r2SCAN predicts that Hg1 S2 Zn1 (#31) has a largest longitudinal piezoelectric stress constant of 0.45 C/m², an effective d$_{33}$ along the optimum direction of 7.1 pC/N, a largest shear component of the piezoelectric strain tensor of 13.8 pC/N, an absolute value of the hydrostatic piezoelectric modulus d$_h$ of 1.3 pC/N, a highest longitudinal piezoelectric coefficient g of 57.1 mV m/N and a largest squared thickness coupling factor of 1.4 %.

r2SCAN predicts that RhSbTe (P213) has a largest longitudinal piezoelectric stress constant of 0.22 C/m², an effective d$_{33}$ along the optimum direction of 1.8 pC/N, a largest shear component of the piezoelectric strain tensor of 3.1 pC/N, an absolute value of the hydrostatic piezoelectric modulus d$_h$ of 0.0 pC/N, a highest longitudinal piezoelectric coefficient g of 6.9 mV m/N and a largest squared thickness coupling factor of 0.1 %.